Calculated properties

Compound  Symmetry  Theory  Volume by a learned potential, on a structure that it relaxed and DFT didn't [Å³ per atom]  Formation energy by a learned potential, on a structure that it relaxed and DFT didn't [eV per atom]  Energy above rivals by a learned potential, on a structure that it relaxed and DFT didn't [meV per atom]
Re2YLiB8  #26  a learned potential, on a structure that the potential relaxed and DFT didn't  9.88  -0.369  108
Ca3Sc4O9  C2/m  a learned potential, on a structure that the potential relaxed and DFT didn't  12.06  -3.701  35
Ni21B20  #12  a learned potential, on a structure that the potential relaxed and DFT didn't  8.21  -0.173  73
SnAlNaSiN4  #82  a learned potential, on a structure that the potential relaxed and DFT didn't  11.72  -0.775  116
MoTaHfC3  #160  a learned potential, on a structure that the potential relaxed and DFT didn't  11.08  -0.598  105
HgCu24Sr7O32  #47  a learned potential, on a structure that the potential relaxed and DFT didn't  12.93  -1.244  47
La2Rb2SbTe2  #166  a learned potential, on a structure that the potential relaxed and DFT didn't  44.19  -1.370  72
TlCdCu4FeTi4  #38  a learned potential, on a structure that the potential relaxed and DFT didn't  15.28  -0.062  62
Ni2ScTb2  #148  a learned potential, on a structure that the potential relaxed and DFT didn't  20.71  -0.367  23
Li2K3Cs3Si8  #198  a learned potential, on a structure that the potential relaxed and DFT didn't  31.75  -0.092  49
Ga2Zr6Sc3Ge6Te  #59  a learned potential, on a structure that the potential relaxed and DFT didn't  19.31  -0.885  28
VMg4O4N  #139  a learned potential, on a structure that the potential relaxed and DFT didn't  9.16  -2.627  111